Relaxed structures from a DFT study of atomic H adsorbed on Ru/Si-terminated CsCl-type RuSi(110) precovered with 6.2 N per nm²

They can include metastable forms and reference structures, such as a clean host or a free molecule. Learned potentials proposed many of the starting structures, and made any amorphous part.

A slab (HN6Ru32Si32), relaxed in rev-vdW-DF2 with the first 32 atoms held:
71
Lattice="10.1525 0 0 -3.3842 9.5719 0 0 0 20" pbc="T T F"
Ru 0.846 1.196 6
Si 3.384 1.196 6
Ru 5.922 1.196 6
Si 8.46 1.196 6
Si 0 3.59 6
Ru 2.538 3.59 6
Si 5.076 3.59 6
Ru 7.614 3.59 6
Ru -0.846 5.982 6
Si 1.692 5.982 6
Ru 4.23 5.982 6
Si 6.768 5.982 6
Si -1.692 8.375 6
Ru 0.846 8.375 6
Si 3.384 8.375 6
Ru 5.922 8.375 6
Si 0 0 8.072
Ru 2.538 0 8.072
Si 5.076 0 8.072
Ru 7.614 0 8.072
Ru -0.846 2.393 8.072
Si 1.692 2.393 8.072
Ru 4.23 2.393 8.072
Si 6.768 2.393 8.072
Si -1.692 4.786 8.072
Ru 0.846 4.786 8.072
Si 3.384 4.786 8.072
Ru 5.922 4.786 8.072
Ru -2.538 7.179 8.072
Si 0 7.179 8.072
Ru 2.538 7.179 8.072
Si 5.076 7.179 8.072
Ru 5.929 1.191 10
Ru 7.588 3.575 10.032
Ru 0.851 8.405 10.032
Ru 0.832 1.175 10.121
Si 3.409 1.19 10.136
Si 8.432 1.261 10.142
Ru 2.536 3.591 10.061
Si 5.092 3.568 10.136
Ru -0.831 5.972 10.074
Ru 4.246 6.003 10.12
Si 3.315 8.381 10.142
Si 0.004 3.621 10.201
Si 1.664 5.969 10.201
Si 6.827 5.952 10.166
Si -1.644 8.331 10.165
Ru 5.934 8.368 10.162
Ru 7.503 0.08 12.105
Ru 4.228 2.395 12.056
Ru 9.273 2.475 12.108
Ru 5.939 4.794 12.121
Ru 2.449 7.184 12.107
Ru -0.847 9.552 12.121
Si 9.849 0.224 12.204
Si 1.714 2.381 12.178
Ru 0.939 4.721 12.159
Si 3.403 4.769 12.177
Si 4.764 7.392 12.205
Ru -2.402 7.082 12.261
Si 6.779 2.579 12.647
Si 1.524 9.504 12.642
Si -1.501 4.867 13.068
N 5.974 6.527 13.07
Si -0.013 6.97 13.063
N -2.471 8.942 13.071
N 5.859 1.244 13.274
N 7.972 3.391 13.611
N 1.147 8.109 13.604
H 4.686 9.25 13.601
N -0.179 5.512 13.949

A slab (HN6Ru32Si32), relaxed in rev-vdW-DF2 with the first 32 atoms held:
71
Lattice="10.1525 0 0 -3.3842 9.5719 0 0 0 20" pbc="T T F"
Ru 0.846 1.196 6
Si 3.384 1.196 6
Ru 5.922 1.196 6
Si 8.46 1.196 6
Si 0 3.59 6
Ru 2.538 3.59 6
Si 5.076 3.59 6
Ru 7.614 3.59 6
Ru -0.846 5.982 6
Si 1.692 5.982 6
Ru 4.23 5.982 6
Si 6.768 5.982 6
Si -1.692 8.375 6
Ru 0.846 8.375 6
Si 3.384 8.375 6
Ru 5.922 8.375 6
Si 0 0 8.072
Ru 2.538 0 8.072
Si 5.076 0 8.072
Ru 7.614 0 8.072
Ru -0.846 2.393 8.072
Si 1.692 2.393 8.072
Ru 4.23 2.393 8.072
Si 6.768 2.393 8.072
Si -1.692 4.786 8.072
Ru 0.846 4.786 8.072
Si 3.384 4.786 8.072
Ru 5.922 4.786 8.072
Ru -2.538 7.179 8.072
Si 0 7.179 8.072
Ru 2.538 7.179 8.072
Si 5.076 7.179 8.072
Ru 5.907 1.204 9.98
Ru 7.593 3.57 10.038
Ru 0.845 8.401 10.029
Ru 0.837 1.167 10.125
Si 3.399 1.181 10.128
Si 8.439 1.247 10.136
Ru 2.534 3.58 10.072
Si 5.113 3.558 10.123
Ru -0.822 5.966 10.095
Ru 4.218 6.014 10.146
Si 3.334 8.403 10.133
Si 0.017 3.624 10.192
Si 6.823 5.948 10.163
Si 1.661 5.994 10.216
Si -1.649 8.335 10.163
Ru 5.935 8.358 10.161
Ru 7.483 0.128 12.061
Ru 4.238 2.36 12.055
Ru -0.846 2.486 12.102
Si 3.481 4.67 12.094
Ru 5.931 4.795 12.132
Ru 2.436 7.247 12.136
Ru -0.844 9.543 12.124
Si 9.837 0.215 12.224
Si 1.711 2.35 12.192
Ru 1.016 4.738 12.216
Si 4.762 7.44 12.239
Ru -2.418 7.077 12.257
Si 6.805 2.603 12.659
Si 1.527 9.502 12.651
Si -0.045 7.001 13.041
Si -1.517 4.852 13.073
H 2.384 5.635 13.124
N 5.968 6.53 13.067
N -2.477 8.92 13.074
N 5.908 1.228 13.246
N 8.003 3.369 13.65
N 1.056 8.17 13.651
N -0.193 5.53 13.917

A slab (HN6Ru32Si32), relaxed in rev-vdW-DF2 with the first 32 atoms held:
71
Lattice="10.1525 0 0 -3.3842 9.5719 0 0 0 20" pbc="T T F"
Ru 0.846 1.196 6
Si 3.384 1.196 6
Ru 5.922 1.196 6
Si 8.46 1.196 6
Si 0 3.59 6
Ru 2.538 3.59 6
Si 5.076 3.59 6
Ru 7.614 3.59 6
Ru -0.846 5.982 6
Si 1.692 5.982 6
Ru 4.23 5.982 6
Si 6.768 5.982 6
Si -1.692 8.375 6
Ru 0.846 8.375 6
Si 3.384 8.375 6
Ru 5.922 8.375 6
Si 0 0 8.072
Ru 2.538 0 8.072
Si 5.076 0 8.072
Ru 7.614 0 8.072
Ru -0.846 2.393 8.072
Si 1.692 2.393 8.072
Ru 4.23 2.393 8.072
Si 6.768 2.393 8.072
Si -1.692 4.786 8.072
Ru 0.846 4.786 8.072
Si 3.384 4.786 8.072
Ru 5.922 4.786 8.072
Ru -2.538 7.179 8.072
Si 0 7.179 8.072
Ru 2.538 7.179 8.072
Si 5.076 7.179 8.072
Ru 5.905 1.183 10.025
Ru -0.82 5.956 10.047
Ru 0.823 8.408 10.007
Ru 0.857 1.191 10.141
Si 8.459 1.228 10.147
Ru 2.545 3.614 10.062
Ru 7.586 3.554 10.073
Ru 4.238 6.025 10.12
Si 3.326 8.406 10.117
Si 3.413 1.196 10.153
Si 0 3.599 10.202
Si 5.086 3.572 10.154
Si 6.83 5.93 10.155
Si 1.66 5.985 10.176
Si -1.641 8.285 10.164
Ru 5.931 8.394 10.167
Ru 7.522 0.143 12.113
Ru 4.213 2.442 12.085
Ru 0.922 4.749 12.142
Ru 5.887 4.835 12.146
Ru 2.419 7.257 12.07
Ru -0.804 9.552 12.145
Si 1.736 2.39 12.157
Ru 9.266 2.442 12.168
Si 3.37 4.846 12.176
Ru -2.461 7.029 12.183
Si 4.743 7.441 12.181
Si -3.123 9.373 12.188
Si 5.083 0.134 12.519
Si 6.797 2.743 12.763
Si -0.127 7.07 12.979
N 9.202 0.663 13.059
Si -1.455 4.914 13.129
N 5.935 6.561 13.062
N 0.935 8.376 13.337
N 5.913 1.397 13.383
H 1.997 0.446 13.618
N 8.043 3.452 13.718
N -0.097 5.628 13.918

A slab (HN6Ru32Si32), relaxed in rev-vdW-DF2 with the first 32 atoms held:
71
Lattice="10.1525 0 0 -3.3842 9.5719 0 0 0 20" pbc="T T F"
Ru 0.846 1.196 6
Si 3.384 1.196 6
Ru 5.922 1.196 6
Si 8.46 1.196 6
Si 0 3.59 6
Ru 2.538 3.59 6
Si 5.076 3.59 6
Ru 7.614 3.59 6
Ru -0.846 5.982 6
Si 1.692 5.982 6
Ru 4.23 5.982 6
Si 6.768 5.982 6
Si -1.692 8.375 6
Ru 0.846 8.375 6
Si 3.384 8.375 6
Ru 5.922 8.375 6
Si 0 0 8.072
Ru 2.538 0 8.072
Si 5.076 0 8.072
Ru 7.614 0 8.072
Ru -0.846 2.393 8.072
Si 1.692 2.393 8.072
Ru 4.23 2.393 8.072
Si 6.768 2.393 8.072
Si -1.692 4.786 8.072
Ru 0.846 4.786 8.072
Si 3.384 4.786 8.072
Ru 5.922 4.786 8.072
Ru -2.538 7.179 8.072
Si 0 7.179 8.072
Ru 2.538 7.179 8.072
Si 5.076 7.179 8.072
Ru 5.904 1.182 10.026
Ru -0.82 5.956 10.047
Ru 0.823 8.407 10.007
Ru 0.856 1.19 10.142
Si 8.459 1.228 10.147
Ru 2.545 3.613 10.061
Ru 7.586 3.554 10.073
Ru 4.237 6.024 10.12
Si 3.326 8.406 10.117
Si 3.412 1.195 10.153
Si 0 3.598 10.202
Si 5.086 3.572 10.153
Si 6.83 5.929 10.155
Si 1.66 5.984 10.176
Si -1.641 8.285 10.164
Ru 5.931 8.393 10.167
Ru 7.522 0.143 12.113
Ru 4.212 2.442 12.085
Ru 0.922 4.749 12.141
Ru 5.886 4.836 12.146
Ru 2.419 7.255 12.07
Ru -0.804 9.551 12.145
Si 1.736 2.39 12.157
Ru 9.266 2.443 12.168
Si 3.369 4.845 12.176
Ru -2.46 7.028 12.183
Si 4.744 7.441 12.181
Si -3.124 9.374 12.189
Si 5.083 0.135 12.519
Si 6.797 2.744 12.763
Si -0.125 7.071 12.977
N 9.202 0.664 13.059
Si -1.454 4.914 13.128
N 5.936 6.562 13.062
N 0.937 8.377 13.337
N 5.913 1.398 13.383
H 1.991 0.445 13.616
N 8.042 3.453 13.719
N -0.098 5.629 13.918

A slab (HN6Ru32Si32), relaxed in rev-vdW-DF2 with the first 32 atoms held:
71
Lattice="10.1525 0 0 -3.3842 9.5719 0 0 0 20" pbc="T T F"
Ru 0.846 1.196 6
Si 3.384 1.196 6
Ru 5.922 1.196 6
Si 8.46 1.196 6
Si 0 3.59 6
Ru 2.538 3.59 6
Si 5.076 3.59 6
Ru 7.614 3.59 6
Ru -0.846 5.982 6
Si 1.692 5.982 6
Ru 4.23 5.982 6
Si 6.768 5.982 6
Si -1.692 8.375 6
Ru 0.846 8.375 6
Si 3.384 8.375 6
Ru 5.922 8.375 6
Si 0 0 8.072
Ru 2.538 0 8.072
Si 5.076 0 8.072
Ru 7.614 0 8.072
Ru -0.846 2.393 8.072
Si 1.692 2.393 8.072
Ru 4.23 2.393 8.072
Si 6.768 2.393 8.072
Si -1.692 4.786 8.072
Ru 0.846 4.786 8.072
Si 3.384 4.786 8.072
Ru 5.922 4.786 8.072
Ru -2.538 7.179 8.072
Si 0 7.179 8.072
Ru 2.538 7.179 8.072
Si 5.076 7.179 8.072
Ru 2.599 3.637 10.014
Ru 4.26 6.027 10.007
Si 3.345 1.112 10.139
Ru 0.897 1.254 10.076
Ru 5.994 1.258 10.078
Ru 7.636 3.691 10.102
Si 1.646 5.929 10.15
Ru -0.796 6.087 10.1
Si 3.338 8.317 10.149
Ru 0.942 8.423 10.085
Ru 5.906 8.439 10.112
Si 8.4 1.173 10.153
Si 5.025 3.522 10.151
Si -0.097 3.559 10.162
Si 6.698 5.936 10.167
Si -1.813 8.34 10.161
Ru 4.103 2.202 12.02
Ru 0.908 4.49 12.041
Ru -0.857 9.262 12.043
Ru 9.263 2.16 12.074
Ru 5.687 4.643 12.084
Ru 2.56 6.861 12.1
Ru 7.417 7.01 12.142
Ru 4.108 9.407 12.146
Si 4.965 6.934 12.15
Si 3.273 4.435 12.476
Si 1.509 1.795 12.569
Si 6.419 1.974 12.632
Si 8.116 4.198 12.631
Si -0.219 6.513 12.599
Si 1.456 8.98 12.599
Si 6.402 9.098 12.623
N 2.239 3.207 13.249
N -1.562 5.705 13.329
N 5.639 0.66 13.441
N 0.302 0.893 13.434
N 0.371 7.904 13.415
N 6.902 3.356 13.521
H 4.839 9.038 13.634
